With GFN1-xTB (tight binding), we obtain for a neutral C vacancy in GeSiC [P-3m1] (24-atom cell) a density of states within about 0.4 eV of the Fermi energy of 0.293 states/eV per atom.

With DFT-r2SCAN, we obtain for a neutral Zr vacancy in ScZrRu2 [Fm-3m] (32-atom cell) a density of states within about 0.4 eV of the Fermi energy of 0.640 states/eV per atom.

Calculations on a Ga substitutional on Si (Ga(Si)) in ZnSrSi [P6_3/mmc, No. 194] (1 out of 8) with AM05 yield a density of states within about 0.4 eV of the Fermi energy of 0.343 states/eV per atom.

Calculations on Ge substituting for Si in Hf3IrAl3Si2 [P31m] (1 in 6) with DFT-PBEsol yield a density of states within about 0.4 eV of the Fermi energy of 0.574 states/eV per atom.

Calculations on a neutral vacant P site (Vac(P)) in IrLaSiP [P4/nmm, No. 129] (supercell of 32 atoms) with r2SCAN-L yield a density of states within about 0.4 eV of the Fermi energy of 0.366 states/eV per atom.

With AM05, we obtain for PdY2As2 [P6_3mc, No. 186] a density of states within about 0.4 eV of the Fermi energy of 0.245 states/eV per atom.

Calculations on Pt substituting for Ir in B2 IrAl [Pm-3m] (1 in 16) with revTPSS yield a density of states within about 0.4 eV of the Fermi energy of 0.417 states/eV per atom.

With DFT-PBEsol, we obtain for a neutral C-on-N antisite (site 4 of 5) in Hf5TiCN5 [Pm] (24-atom cell) a density of states within about 0.4 eV of the Fermi energy of 0.291 states/eV per atom.